DFT results

1. K2Mg3SiAs4 in #21: r²SCAN+rVV10 effective mass of electrons along the crystallographic a axis 0.34 mₑ, electron m* (∥ c) 0.34 mₑ, electron effective mass m_e* along the b direction 1.7 mₑ
2. Ir2ZnIn4 in #166: DFT (r2SCAN) imaginary part of the interband dielectric function at 3 eV 10, imaginary part of the interband dielectric function at 5 eV 5.4
3. Sr4LaMg5 in #123: DFT (r2SCAN) average partial charge on strontium by Bader partitioning 1.13 e, average partial charge on lanthanum by Bader partitioning 0.65 e, average partial charge on magnesium by Bader partitioning -1.03 e
4. pyrite-type CdSe2 in Pa-3: r²SCAN+rVV10 average partial charge on cadmium by Bader partitioning 0.87 e, average partial charge on selenium by Bader partitioning -0.44 e
5. Ca4Ag5Sn3 in #8: DFT (r2SCAN) average partial charge on calcium by Bader partitioning 1.40 e, average partial charge on silver by Bader partitioning -0.70 e, average partial charge on tin by Bader partitioning -0.70 e
6. Cu2Cr3TaS8 in #51: DFT (r2SCAN) Cu 3d PDOS per atom integrated over occupied states 9.6, occupied Cu 3d band centre relative to E_F -2.17 eV, Cr 3d PDOS per atom integrated over occupied states 4.7, occupied Cr 3d band centre relative to E_F -2.39 eV, Ta 5d PDOS per atom integrated over occupied states 3.6, S 3p PDOS per atom integrated over occupied states 4.7
7. YTiCo2 in #123: DFT (r2SCAN) ω_p 3.33 eV, root mean square (RMS) electron velocity on the Fermi surface 3.88 ×10⁵ m/s, resistivity–mean free path product (ρλ) 18.0 ×10⁻¹⁶ Ω m², lowest plasma frequency ω_p 2.82 eV, largest principal plasma frequency 3.56 eV, resistivity scaling figure of merit ρλ for the best axis 15.7 ×10⁻¹⁶ Ω m²
8. C8H6N2O3S in #19: r²SCAN+rVV10 mean C Bader volume 10.2 Å³, mean H Bader volume 5.5 Å³, mean O Bader volume 16.2 Å³, mean N Bader volume 13.9 Å³, mean S Bader volume 14.2 Å³
9. NaBiNiO4 in #74: r²SCAN+U electron effective mass 0.54 mₑ
10. Ba2Pa2O7 in #74: DFT (r2SCAN) m_h* along a 0.91 mₑ, hole effective mass along the b axis 1.0 mₑ, c-axis hole effective mass 1.6 mₑ
11. Pd4Au5 in #139: DFT (r2SCAN) shear modulus μ 40.6 GPa, modulus of elasticity 113 GPa, Poisson ratio 0.39, mass density 16 g/cm3, hydrostatic bulk modulus 169 GPa, universal anisotropy index (5G_V/G_R + K_V/K_R − 6) 1.2
12. Sr2PdAu in #11: DFT (r2SCAN) DOS at the Fermi level (SOC included) 0.41 per eV per atom